DFT results

Rb2SiAs2 (Ibam); QSGW with the vertex; band gap by QSGW with the vertex: 2.37 eV; least direct gap by QSGW with the vertex: 2.64 eV
ZnBaS2 (Pnma); QSGW with the vertex; band gap by QSGW with the vertex: 3.77 eV; least direct gap by QSGW with the vertex: 3.77 eV